- TeAsI (P21/m): PBEsol+D3(BJ) hole mass (harmonic mean over directions) 0.705 m_e
- TaAu$_{3}$ (Pmmn): DFT (PBEsol) elastic Debye temperature 247.6 K
- Nb2Co3Al3 (P4mm), +1.5% uniaxial strain along [110]: r2SCAN meta-GGA volume 13.7 Å³ per atom
- PtNiPb$_{2}$O$_{6}$ (R3): PET-OMat-S (machine-learned potential) bulk modulus 101 GPa